DFT results

Within DD-PBE0 on HSE06 geometries, cadmium at the indium position in cubic diindium trioxide (charge +1, spin 1, on the In site with 6 O at a mean 2.19 Å, about C2 symmetry, nucleus: Cd with 6 O at 2.15 to 2.36 Å, part of the defect, 2.34 Å from the atom with the most spin) (remark: a lower, rearranged state exists) is found to have a Voronoi atomic spin population ρ of 0.072 electrons.